Within DFT (r2SCAN), ordered TiV2Mo0.5W0.5C2 (Cm, No. 8) is found to have a mean bond length between the C site and its 12 nearest neighbours of 2.509 Å.